Simulation summary

* Zn/Mo(110), single adatom at a close-packed step: transition-state theory on r²SCAN+rVV10 (remark: this method missed its lab check on barriers; the slab's magnetism may be an artefact) hopping rate per path along the step edge, at its foot, at 25 °C 1.4e+06 s⁻¹, hopping rate per path along the step edge, at its foot, at 100 °C 2.5e+07 s⁻¹, hopping rate per path along the step edge, at its foot, at 250 °C 6.9e+08 s⁻¹, hopping rate per path along the step edge, at its foot, at 400 °C 4.3e+09 s⁻¹
* a single Ru adatom at a B step (with a triangular microfacet) of Hf(0001): transition-state theory on r²SCAN+rVV10 with PBEsol's prefactor (remark: this method missed its lab check on barriers; the adatom is metastable, as it's lower once it enters or rearranges the surface; the slab's magnetism may be an artefact) hopping rate per path along the step edge, at its foot, at 25 °C 7.2e+09 s⁻¹, hopping rate per path along the step edge, at its foot, at 100 °C 2.3e+10 s⁻¹, hopping rate per path along the step edge, at its foot, at 250 °C 9.1e+10 s⁻¹
* single Zr atom adsorbed at an A-type, square-microfaceted step of Al(111): transition-state theory on RPBE with r²SCAN+rVV10's prefactor (remark: the same calculation in r2SCAN+rVV10 missed its lab check on barriers; the adatom is metastable, as it's lower once it enters or rearranges the surface) hopping rate per path along the step edge, at its foot, at 25 °C 1.5e+08 s⁻¹, hopping rate per path along the step edge, at its foot, at 100 °C 1.1e+09 s⁻¹, hopping rate per path along the step edge, at its foot, at 250 °C 1e+10 s⁻¹, hopping rate per path along the step edge, at its foot, at 400 °C 3.5e+10 s⁻¹
* Au/W(110), single adatom at a close-packed step: transition-state theory on RPBE with r²SCAN+rVV10's prefactor (remark: the same calculation in r2SCAN+rVV10 missed its lab check on barriers; the search for paths was incomplete; a saddle lies slightly off the traced path) hopping rate per path along the step edge, at its foot, at 25 °C 4.6e+08 s⁻¹, hopping rate per path along the step edge, at its foot, at 100 °C 2.2e+09 s⁻¹, hopping rate per path along the step edge, at its foot, at 250 °C 1.3e+10 s⁻¹, hopping rate per path along the step edge, at its foot, at 400 °C 3.5e+10 s⁻¹
* single Zn atom adsorbed at an A-type, square-microfaceted step of Co(0001): transition-state theory on r²SCAN+rVV10 with RPBE's prefactor (remark: this method missed its lab check on barriers) hopping rate per path along the step edge, at its foot, at 25 °C 7.2e+09 s⁻¹, hopping rate per path along the step edge, at its foot, at 100 °C 2.4e+10 s⁻¹, hopping rate per path along the step edge, at its foot, at 250 °C 9.6e+10 s⁻¹
* isolated Mn adatom at the B-type step (triangular microfacet) on Pt(111): transition-state theory on RPBE with PBEsol's prefactor (remark: the same calculation in r2SCAN+rVV10 missed its lab check on barriers) hopping rate per path along the step edge, at its foot, at 25 °C 8e+07 s⁻¹, hopping rate per path along the step edge, at its foot, at 100 °C 6.3e+08 s⁻¹, hopping rate per path along the step edge, at its foot, at 250 °C 6.6e+09 s⁻¹, hopping rate per path along the step edge, at its foot, at 400 °C 2.4e+10 s⁻¹
* a single Bi adatom at an A step (with a square microfacet) of Zn(0001): transition-state theory on r²SCAN+rVV10 (remark: this method missed its lab check on barriers) hopping rate per path along the step edge, at its foot, at 25 °C 10000 s⁻¹, hopping rate per path along the step edge, at its foot, at 100 °C 480000 s⁻¹, hopping rate per path along the step edge, at its foot, at 250 °C 3.7e+07 s⁻¹, hopping rate per path along the step edge, at its foot, at 400 °C 4.2e+08 s⁻¹
* isolated Pd adatom at the B-type step (triangular microfacet) on Cu(111): transition-state theory on r²SCAN+rVV10 (remark: this method missed its lab check on barriers) hopping rate per path along the step edge, at its foot, at 25 °C 330000 s⁻¹, hopping rate per path along the step edge, at its foot, at 100 °C 7.6e+06 s⁻¹, hopping rate per path along the step edge, at its foot, at 250 °C 2.7e+08 s⁻¹, hopping rate per path along the step edge, at its foot, at 400 °C 2e+09 s⁻¹
* Zn/Ta(110), single adatom at a close-packed step: transition-state theory on r²SCAN+rVV10 with PBEsol's prefactor (remark: this method missed its lab check on barriers; the slab's magnetism may be an artefact) hopping rate per path along the step edge, at its foot, at 25 °C 5.3e+07 s⁻¹, hopping rate per path along the step edge, at its foot, at 100 °C 4.4e+08 s⁻¹, hopping rate per path along the step edge, at its foot, at 250 °C 5e+09 s⁻¹, hopping rate per path along the step edge, at its foot, at 400 °C 1.9e+10 s⁻¹
* isolated Ti adatom at the B-type step (triangular microfacet) on Ag(111): transition-state theory on PBEsol with r²SCAN+rVV10's prefactor (remark: the same calculation in r2SCAN+rVV10 missed its lab check on barriers; the adatom is metastable, as it's lower once it enters or rearranges the surface) hopping rate per path along the step edge, at its foot, at 25 °C 5.2e+07 s⁻¹, hopping rate per path along the step edge, at its foot, at 100 °C 4.5e+08 s⁻¹, hopping rate per path along the step edge, at its foot, at 250 °C 5.3e+09 s⁻¹, hopping rate per path along the step edge, at its foot, at 400 °C 2.1e+10 s⁻¹
* a single Cu adatom at a B step (with a triangular microfacet) of Mg(0001): transition-state theory on r²SCAN+rVV10 (remark: this method missed its lab check on barriers; the adatom is metastable, as it's lower once it enters or rearranges the surface) hopping rate per path along the step edge, at its foot, at 25 °C 1.1e+08 s⁻¹, hopping rate per path along the step edge, at its foot, at 100 °C 7.9e+08 s⁻¹, hopping rate per path along the step edge, at its foot, at 250 °C 7.7e+09 s⁻¹, hopping rate per path along the step edge, at its foot, at 400 °C 2.7e+10 s⁻¹
* isolated Bi adatom at the B-type step (triangular microfacet) on Pd(111): transition-state theory on PBEsol (remark: the same calculation in r2SCAN+rVV10 missed its lab check on barriers; the program warned about an electronic state) hopping rate per path along the step edge, at its foot, at 25 °C 310 s⁻¹, hopping rate per path along the step edge, at its foot, at 100 °C 27000 s⁻¹, hopping rate per path along the step edge, at its foot, at 250 °C 4.4e+06 s⁻¹, hopping rate per path along the step edge, at its foot, at 400 °C 7.3e+07 s⁻¹
* single Zn atom adsorbed at an A-type, square-microfaceted step of Ir(111): transition-state theory on RPBE with r²SCAN+rVV10's prefactor (remark: the same calculation in r2SCAN+rVV10 missed its lab check on barriers) hopping rate per path along the step edge, at its foot, at 25 °C 6000 s⁻¹, hopping rate per path along the step edge, at its foot, at 100 °C 380000 s⁻¹, hopping rate per path along the step edge, at its foot, at 250 °C 4.2e+07 s⁻¹, hopping rate per path along the step edge, at its foot, at 400 °C 5.8e+08 s⁻¹
* isolated Fe adatom at the B-type step (triangular microfacet) on Ru(0001): transition-state theory on r²SCAN+rVV10 with PBEsol's prefactor (remark: this method missed its lab check on barriers; the program warned about an electronic state; the slab's magnetism may be an artefact) hopping rate per path along the step edge, at its foot, at 25 °C 570 s⁻¹, hopping rate per path along the step edge, at its foot, at 100 °C 49000 s⁻¹, hopping rate per path along the step edge, at its foot, at 250 °C 8e+06 s⁻¹, hopping rate per path along the step edge, at its foot, at 400 °C 1.3e+08 s⁻¹